Computed values

According to MACE-MPA-0 (machine-learned potential), MoFeBa2Se6 in No. 87 (at 3 GPa) has a volume of 25 Å³ per atom.

According to MACE-MPA-0 (machine-learned potential), PdCoSc in No. 74 has a shear modulus (Hill average) of 44.05 GPa, a Young's modulus (Hill average) of 117.2 GPa, a Poisson's ratio (Hill average) of 0.330, a longitudinal speed of sound in a polycrystal of 4.834 km/s, a transverse speed of sound in a polycrystal of 2.434 km/s and an elastic Debye temperature of 324.8 K.

At the PET-OMAD-S (machine-learned potential) level, YSc5N6 in P-3m1 shows a shear modulus (Hill average) of 156.2 GPa, a Young's modulus (Hill average) of 369.8 GPa, an elastic constant C11 of 400.4 GPa, an elastic constant C12 of 93.45 GPa, an elastic constant C13 of 88.80 GPa and an elastic constant C33 of 410.6 GPa.

According to PBE, wurtzite CdS in P63mc (at 2 GPa) has a change in volume of -3.389 %.